With r2SCAN on r2SCAN+rVV10 geometries, we obtain for a C atom (bonded to O, and to Hf of the surface) of intact adsorbed CO on HfO₂(1̄11) (monoclinic, clean surface) (0.76 nm⁻² coverage) (remark: less sure, as electrons probably drifted into a level that the hole pulls down) a C Bader charge (core-hole state, incl. hole charge) of 0.79 e and a change in adsorbate Bader electron population from the ground state to the core-hole state (overestimates electron transfer) of 0.62.